Calculated properties

r2SCAN+U predicts that MnPO4·H2O (C2/c) has an average phonon frequency of the Mn atoms of 282 cm^-1, an average phonon frequency of the H atoms of 1685 cm^-1, an average phonon frequency of the P atoms of 635 cm^-1 and an average phonon frequency of the O atoms of 499 cm^-1. r2SCAN+U gives CaMnGeO4 (Pnma) a u_rms(Ge) along a at 298 K of 0.078 Å, an rms displacement of Ge along the b axis at 298 K of 0.074 Å, a 298 K rms displacement ⟨u_c²⟩^(1/2) of germanium atoms of 0.062 Å, a u_rms(O) along a at 298 K of 0.092 Å, an rms displacement of O along the b axis at 298 K of 0.088 Å and a 298 K rms displacement ⟨u_c²⟩^(1/2) of oxygen atoms of 0.081 Å. r2SCAN + SOC predicts that electron transport in Ba3CaGe2O6 (P-3m1) has a peak τ-scaled power factor σS²/τ at 300 K of 19 ×10¹⁰ W/(m K² s), a peak τ-scaled power factor σS²/τ at 600 K of 46 ×10¹⁰ W/(m K² s) and a peak τ-scaled power factor σS²/τ at 900 K of 67 ×10¹⁰ W/(m K² s). r²SCAN gives chalcopyrite CuInSe2 (I-42d) (at 300 K) a lattice component of thermal conductivity (κl) of 7.7 W/(m·K), a monoisotopic lattice thermal conductivity of 7.7 W/(m·K), a lattice thermal conductivity of a polycrystal with 100 nm grains of 2.8 W/(m·K), a phonon thermal diffusivity Dph of 4.7 mm²/s, an isochoric volumetric heat capacity of 1.62 MJ/(m³ K) and an anharmonic linewidth/frequency (heat-capacity-weighted, %) of 3.2. In experiments on CuInSe2 (I-42d), the thermal conductivity is 3.7 W/(m K) (chalcopyrite, 300 K). r²SCAN predicts that Mg6PdO8 (Fm-3m) has an average phonon frequency of the Mg atoms of 335 cm^-1, an average phonon frequency of the Pd atoms of 286 cm^-1 and an average phonon frequency of the O atoms of 461 cm^-1. r²SCAN predicts that Ag2MgGeO4 (I-4) (remark: signs depend on the cell's orientation) has a lattice contribution to the linear electro-optic coefficient r63 of 2.63 pm/V, a lattice contribution to the linear electro-optic coefficient r41 of -0.19 pm/V, a lattice contribution to the linear electro-optic coefficient r13 of -1.20 pm/V and a lattice contribution to the linear electro-optic coefficient r51 of -0.38 pm/V. r2SCAN + SOC gives holes in SrCaSi (Pnma) (remark: The undoped crystal's own electrons and holes change the coefficient by 10 μV/K or more up to 10¹⁸ per cm³ at 600 K and up to 10¹⁹ at 900 K, and the second set's often at heavier doping and lower temperature too. Those values, of which some even have their sign reversed, hang on the gap, and on giving electrons and holes the same relaxation time. r2SCAN usually makes a gap too narrow. HSE06 gives these bands a gap of 0.86 eV) a thermopower S with 1e+18 carriers/cm³ at 600 K of 633 μV K⁻¹, a thermopower S with 1e+19 carriers/cm³ at 600 K of 473 μV K⁻¹, a thermopower S with 1e+20 carriers/cm³ at 600 K of 278 μV K⁻¹ and a thermopower S with 1e+21 carriers/cm³ at 600 K of 108 μV K⁻¹. r²SCAN gives SrPd(SeO3)2 (C2/c) an average on-site IFC (Sr) of 90 N/m, an average on-site IFC (Pd) of 345 N/m, an average on-site IFC (Se) of 530 N/m and an average on-site IFC (O) of 230 N/m.